First-principles data

* La2Rh4NiPdB2 (I4/mmm), uniaxial [001] strain of +3%, laterally clamped: SCAN+rVV10 computed band gap Eg 0.00 eV
* InGaSSe2 (Cc): PBEsol (remark: doubtful) direction-averaged optical dielectric constant 7.647, isotropically averaged refractive index n(λ → ∞) 2.765
* Zn5SSe4 (I4/mmm): r2SCAN mass per unit volume 6.120 g/cm^3, average nearest-neighbor distance 2.576 Å, a-axis length 3.727 Å, c 26.37 Å, ⟨dNN⟩ (Zn site, 6-fold coordination) 2.636 Å
* In2Bi3SbTe2 (P1): HSE06 computed band gap Eg 0.00 eV